Computed values

crystal  space group  theory  result
Ti$_2$IrO$_5$  C2/m, No. 12  MACE-MPA-0 (machine-learned potential)  heat of formation -2.24 eV per atom
SrZnSn$_2$  P2$_1$/m, No. 11  r2SCAN  cell volume per atom 27.3 Å³/atom
NiAs-type nickel polonide  -  r2SCAN  mean density of states in a window of roughly ±0.4 eV centred on E$_F$ 0.614 states/eV per atom
Nb4Ru  C2/m  PBEsol  mean density of states in a window of roughly ±0.4 eV centred on E$_F$ 0.667 states/eV per atom